Calculations on Mg5ZrPd3Zn3 [Imm2] with GGA-PBEsol yield a near-Fermi-level density of states (DOS, window half-width ≈ 0.4 eV) of 0.433 states/eV per atom.
Calculations on Sc2ZrGaC [P4/mmm] with r2SCAN-L yield a near-Fermi-level density of states (DOS, window half-width ≈ 0.4 eV) of 0.403 states/eV per atom.
Calculations on BaPt2Au3 [Cmmm] with AM05 yield a near-Fermi-level density of states (DOS, window half-width ≈ 0.4 eV) of 0.359 states/eV per atom.
Calculations on Ag5Pt [Pmmm] with LDA yield a near-Fermi-level density of states (DOS, window half-width ≈ 0.4 eV) of 0.330 states/eV per atom.